Simulation summary

near-interface V_N, SiO2 on the polar faces of GaN, 1.3 Å into the GaN from interface 1 (Ga-face (0001) GaN against SiO2), site bonded to 4 Ga; TASK (remark: one site in one model; shallow levels aren't counted; the defect moves or rebonds away from this site; includes a wider rearrangement of the stack); most stable defect charge state with the Fermi energy at the valence-band maximum of GaN 3 e; stable defect charge state at E_F = E_C of GaN -1 e
N vacancy with added H near the interface of pseudomorphic Al0.25Ga0.75N on GaN(0001), 1.6 Å from the Al0.25Ga0.75N/Ga-face GaN(0001) interface (interface 1), on the GaN side; TASK (remark: one site in one model; shallow levels aren't counted; the passivant doesn't stay bonded at the defect); most stable defect charge state with the Fermi energy at the valence-band maximum of GaN 2 e; stable defect charge state at E_F = E_C of GaN 0.00 e
interstitial H in the near-interface region of the Al2O3/GaN(0001) system, 1.3 Å inside GaN from interface 1, where its (0001) Ga face meets Al2O3, bonds to 1 N in charge state +1 and to 1 Ga in charge state -1; TASK (remark: one site in one model; shallow levels aren't counted; its depth differs with its charge); most stable defect charge state with the Fermi energy at the valence-band maximum of GaN 1 e; stable defect charge state at E_F = E_C of GaN -1 e
N dangling bond (backed by three Ga) with S in place of the N near the interface of Al2SiO5 on GaN(0001), 1.2 Å from the Al2SiO5/N-face GaN(000-1) interface (interface 2), on the GaN side; r2SCAN (remark: one site in one model; shallow levels aren't counted); most stable defect charge state with the Fermi energy at the valence-band maximum of GaN 1 e; stable defect charge state at E_F = E_C of GaN 0.00 e